1. Al(111) surface alloy with 25 at.% W in the outermost layer: r2SCAN+rVV10 (remark: the added element's arrangement is assumed) Ed − EF (outermost-layer W atoms) -0.16 eV